With rev-vdW-DF2, we obtain for the Cl_S defect in freestanding single-layer 2H-MoS2 at +4% biaxial strain a most stable charge with Fermi level in mid gap of 1 e.

Calculations on free-standing 1T-ZrSe2 monolayer with Se at the Zr site with HSE06 yield a most stable charge with Fermi level in mid gap of 0.00 e and an only stable charge of 0.00 e.

With r2SCAN+rVV10, we obtain for adsorbed Sb atom (Sb_ad) on free-standing monolayer 1T-PtS2 a most stable charge with Fermi level in mid gap of 0.00 e.

Calculations on Y replacing one Pd atom in isolated 1L pentagonal PdSe2 with HSE06 yield a most stable charge with Fermi level in mid gap of 0.00 e, a highest stable charge of 1 e and a lowest stable charge of -1 e.

With rev-vdW-DF2, we obtain for free-standing 1T-HfS2 monolayer with Ru at the Hf site a most stable charge with Fermi level in mid gap of -1 e.

Calculations on Li adatom on a freestanding 2H-MoTe2 monolayer with dielectric-dependent range-separated hybrid r2SCAN yield a most stable charge with Fermi level in mid gap of 1 e, a highest stable charge of 1 e and a lowest stable charge of 0.00 e.

With r2SCAN+rVV10, we obtain for F_Se adjacent to V_Se in the same Se plane, free-standing 2H-WSe2 single layer a most stable charge with Fermi level in mid gap of 0.00 e.

Calculations on SH_Se defect in free-standing single-layer 2H-MoSe2 with dielectric-dependent range-separated hybrid r2SCAN yield a most stable charge with Fermi level in mid gap of 1 e, a highest stable charge of 1 e and a lowest stable charge of -1 e.

Calculations on In on Sn's site beside a vacancy of S in free-standing monolayer 1T-SnS2 with dielectric-dependent range-separated hybrid r2SCAN yield a most stable charge with Fermi level in mid gap of 1 e, a highest stable charge of 1 e and a lowest stable charge of -1 e.

With dielectric-dependent range-separated hybrid r2SCAN, we obtain for Ga-site Bi in free-standing GaSe single layer a most stable charge with Fermi level in mid gap of 0.00 e, a highest stable charge of 2 e and a lowest stable charge of -2 e.

Calculations on the K adatom defect in free-standing monolayer h-BN with HSE06 (remark: a further charge may be stable) yield a most stable charge with Fermi level in mid gap of 1 e, a highest stable charge of 1 e and a lowest stable charge of 0.00 e.

Calculations on the Mo adatom adsorbed above the outer S atomic plane of free-standing monolayer Janus 2H-MoSSe with dielectric-dependent range-separated hybrid r2SCAN (remark: a charge is only barely stable) yield a most stable charge with Fermi level in mid gap of 1 e, a highest stable charge of 1 e and a lowest stable charge of -1 e.

Calculations on Ti on Se's site in free-standing monolayer 1T-PtSe2 with HSE06 yield a most stable charge with Fermi level in mid gap of 0.00 e, a highest stable charge of 0.00 e and a lowest stable charge of -1 e.

Calculations on S-substitutional Ti in freestanding ML 2H-WS2 with rev-vdW-DF2 yield a most stable charge with Fermi level in mid gap of 0.00 e.

Calculations on Ti-site S in free-standing TiS3 single layer with HSE06 yield a most stable charge with Fermi level in mid gap of 0.00 e and an only stable charge of 0.00 e.

With r2SCAN+rVV10, we obtain for O-site Cl in free-standing BiOCl single layer a most stable charge with Fermi level in mid gap of 1 e.

With r2SCAN+rVV10, we obtain for an extra Au atom on the surface of free-standing puckered monolayer SnS a most stable charge with Fermi level in mid gap of 0.00 e.

With r2SCAN+rVV10, we obtain for Ga monovacancy in a free-standing GaS monolayer a most stable charge with Fermi level in mid gap of -1 e.

With rev-vdW-DF2, we obtain for N_Se substitutional impurity in unsupported Janus monolayer WSSe with 2H structure a most stable charge with Fermi level in mid gap of -1 e.

Calculations on Ge_Se point defect in unsupported puckered 2D GeSe with dielectric-dependent range-separated hybrid r2SCAN (remark: a charge is only barely stable) yield a most stable charge with Fermi level in mid gap of 0.00 e, a highest stable charge of 1 e and a lowest stable charge of -2 e.

Calculations on an adatom of Ti on free-standing monolayer PdS2 (pentagonal) with rev-vdW-DF2 yield a most stable charge with Fermi level in mid gap of 0.00 e.

Calculations on yttrium ad-atom on a free-standing InSe sheet one layer thick with r2SCAN+rVV10 (remark: a further charge may be stable) yield a most stable charge with Fermi level in mid gap of 1 e.

With HSE06, we obtain for oxygen ad-atom on a free-standing SnO sheet one layer thick a most stable charge with Fermi level in mid gap of 0.00 e, a highest stable charge of 2 e and a lowest stable charge of -2 e.

Calculations on Mo on Si's site in free-standing monolayer MoSi2N4 with r2SCAN+rVV10 yield a most stable charge with Fermi level in mid gap of 0.00 e.

With rev-vdW-DF2, we obtain for Bi on Se's site in free-standing monolayer SnSe (puckered) a most stable charge with Fermi level in mid gap of -1 e.

Calculations on Cl substituting for N in an isolated β-ZrNCl monolayer with dielectric-dependent range-separated hybrid r2SCAN yield a most stable charge with Fermi level in mid gap of 2 e, a highest stable charge of 2 e and a lowest stable charge of 0.00 e.